formula	symmetry	functional	calculated excess of the least direct gap over the band gap by DD-RSH-CAM [eV]
YAl(BO3)2	P63/m	DD-RSH-CAM with spin-orbit coupling	0.05
MgSe	P4/nmm	DD-RSH-CAM with spin-orbit coupling	0.00
YSiBO5	C2/c	DD-RSH-CAM with spin-orbit coupling	0.14
Ba2SrCa2(BO3)3Cl	C2221	DD-RSH-CAM with spin-orbit coupling	0.09
tetragonal SrO₂ (strontium peroxide)	I4/m	DD-RSH-CAM with spin-orbit coupling	0.01
cubic KClO₃ (potassium chlorate)	P4̄3m	DD-RSH-CAM	0.00
monoclinic Re₂BaO₇	C2/c	DD-RSH-CAM with spin-orbit coupling	0.00
orthorhombic MgCN₂ (magnesium cyanamide)	Cmcm	DD-RSH-CAM	0.10